In4Al3AsSb6 in Cm, neutral In vacancy (site 3 of 4), 42-atom cell, from the pure elements by r2SCAN (remark: doubtful: it includes the strain energy of another functional's geometry) -> formation energy 2.6 eV